Calculated properties

When HfSiY2 (space group C2/m) is calculated with DFT-r2SCAN, the largest atomic moment is 0.36 μB, the magnetisation is 0.00 T and the size of the spin polarisation at Fermi level is 0.00 %.